Computed values

rock-salt CdS (space group Fm-3m)
functional: LDA
E − EWZ: 72.06 meV atom⁻¹